We ran r2SCAN+rVV10 on a free-standing (101) film of 5 cation layers cut from tetragonal (P42/nmc) HfO2 (indexed on a 3.6 × 3.6 × 5.2 Å cell, with 1 NH3 taken up on each face per 45 Å² cell) (remark: not checked against measurements) and found that its total energy of the corresponding bulk phase relative to the bulk m-phase (P21/c) is 127.8 meV per cation.
When an unsupported (111) nanosheet comprising 5 cationic layers of orthorhombic Pca21-ZrO₂ (P ∥ c, 1 × (O → 2 Cl) per face, 46 Å² cell) is calculated with r2SCAN+rVV10 (remark: not checked against measurements), the total energy of the corresponding bulk phase relative to the bulk m-phase (P21/c) is 34.8 meV per cation.
When an unsupported (001) nanosheet comprising 6 cationic layers of orthorhombic Pca21-Hf₀.₅Zr₀.₅O₂ (P along c, Hf and Zr ordered on alternate planes, 1×2 in-plane supercell, transfer of 1 O²⁻ per 53 Å² from the negative side to the positive side) is calculated with LDA on r2SCAN+rVV10 geometries (remark: not checked against measurements), the total energy of the corresponding bulk phase relative to the bulk m-phase (P21/c) is 43.9 meV per cation.